Computed values

With HSE06 on r²SCAN geometries, we obtain for a Ga atom (bonded to 4 O; 3.61 Å from the defect) at interstitial H (charge -1; as H on metal; nearest metals Zn at 1.6 Å, Zn at 1.7 Å, Zn at 3.0 Å, Ga at 3.1 Å and Zn at 3.2 Å) in InGaZnO4 in the amorphous phase (remark: such values missed their lab check; a learned potential made the glass; usually not the lowest form at this charge) a quadrupole coupling C_Q of ⁷¹Ga of -15.9 MHz.
Calculations on an O atom (bonded to 3 In and 1 Zn; 3.97 Å from the defect) at an O vacancy holding two H (charge +2; as one H on metal and a hydroxyl; the missing O was bonded to 2 In, 1 Ga and 1 Zn; nearest metals In at 1.6 Å, Ga at 2.4 Å, In at 2.5 Å, Zn at 2.8 Å and In at 3.7 Å) in amorphous oxide with a metal composition of In:Ga:Zn = 4:1:1 with HSE06 on r²SCAN geometries (remark: such values missed their lab check; a learned potential made the glass; the sign means little, as η is near 1) yield a quadrupole coupling C_Q of ¹⁷O of 3.28 MHz.
With transition-state theory on optB88-vdW//r²SCAN+rVV10, we obtain for the reaction Ru(EtCp)(dmpd) → Ru(dmpd)* + EtCp* (Ru(EtCp)(dmpd) = (2,4-dimethylpentadienyl)(ethylcyclopentadienyl)ruthenium) at a full inhibitor layer of acetic acid (bound by AcOH → C2H3O2* + ½ H2; 5.6 per nm²) on clean TiN (100) facet (at a gas pressure of 10 Pa, in a 1.78 nm² simulation cell) (remark: not checked against measurements; a surface atom is drawn up, over an unknown barrier; from a constrained structure, not a true saddle; its electronic state is in doubt; the final products' energy is unknown; with estimated vibrations) a log10 of the net rate per site in s⁻¹, ignoring competing reactions (150 °C) of -70.9, a log10 of the net rate per site in s⁻¹, ignoring competing reactions (250 °C) of -57.6 and a log10 of the net rate per site in s⁻¹, ignoring competing reactions (350 °C) of -48.5.
With r²SCAN+rVV10, we obtain for the reaction O-H* + Ru(EtCp)2 → O-Ru(EtCp)* + EtCpH (Ru(EtCp)2 = bis(ethylcyclopentadienyl)ruthenium) at a full inhibitor layer of 3-hexyne (bound by hexyne + H* → C6H11*; 2.7 per nm²), less one molecule per cell, on a-TiO2 slab with 4.1 surface OH per nm² (supercell area of 1.46 nm²) (remark: an unconfirmed saddle; one patch of a glass that a learned potential made) a reacting H-C distance at the transition state of 1.42 Å, a reacting Ru-O distance at the transition state of 2.08 Å, a reacting O-H distance at the transition state of 1.22 Å, a reacting Ru-C distance at the transition state (shortest of 5) of 2.23 Å and a reacting Ru-C distance at the transition state (longest of 5) of 3.32 Å.
Calculations on NH* → H* + N* on Ru(10-15) with harmonic transition-state theory on rev-vdW-DF2 (remark: this method missed its lab check on barriers) yield a log10 of the forward rate constant in s⁻¹ (200 °C) of 3.2, a log10 of the forward rate constant in s⁻¹ (300 °C) of 5.0, a log10 of the forward rate constant in s⁻¹ (400 °C) of 6.2 and a log10 of the backward rate constant in s⁻¹ (300 °C, per site at unit coverages) of 1.8.
With DFT (LDA), we obtain for Y-substituted wurtzite AlN (16.7% cation-site substitution) ((0001) film, εxx = εyy = -1%, single SQS cell (Al40Y8N48)) (remark: not checked against measurements) a longitudinal sound speed along c at open circuit of 9.22 km/s.
With CCSD(T)//PBE0-D3(BJ), we obtain for the gas-phase reaction S(NEtMe)2 → SH(NEtMe) + MeN=CHMe (remark: not checked against measurements) an activation enthalpy at 298 K (one step) of 379.5 kJ/mol.
Calculations on interstitial Mg in α-quartz SiO2 (P3221) with DFT-r2SCAN yield a Bader charge of the Mg atom (defect charge +2) of 1.78 e and a Bader charge of the Mg atom (defect charge 0) of 1.77 e.
Calculations on a Ga atom (bonded to 4 O at 1.79 to 1.89 Å) in amorphous In-Ga-Zn oxide (In:Ga:Zn = 1:2:1) (defect-free, quenched sample 3) with LAK on r²SCAN geometries (remark: such values missed their lab check; a learned potential made the glass) yield a quadrupole coupling C_Q of ⁷¹Ga of 19.5 MHz.
With DD-PBE0 on r²SCAN geometries, we obtain for one Bi interstitial in carbon-doped oxide (SiCOH) with one in four bridges being CH2 (0 charge state, average over supercells) (remark: not checked against measurements; the glass is a bond-switching model; a saddle is unconfirmed) a barrier to migrate 10 Å from its lowest site of 1.81 eV.
With r²SCAN+rVV10, we obtain for the band of the bend of GeH bonded to Ge and two Si (2 modes per cell) at the reacting site after the step SiH4(g) → SiH3* + H* (at two bonded surface atoms (bare Ge and bare Ge)) on otherwise hydrogen-terminated Si(110) surface (simulation cell of 1.3 nm²) (remark: not checked against measurements; this method's intensities are noisy on Si and Ge, and weak ones by twofold or more; the product may have lower forms) an infrared intensity (per cell, field normal to the surface) of 1.0 km/mol.
With DFT-HSE06, we obtain for an interstitial O2 in amorphous InGaZnO_x (In:Ga:Zn = 1:3:6) (mean over sites next to voids) (remark: a learned potential made the glass; not checked against measurements, and a related check on crystals missed) a transition level below conduction band (0/-2) of 0.73 eV, a transition level below conduction band (0/-1) of 0.76 eV and a transition level below conduction band (-1/-2) of 0.71 eV.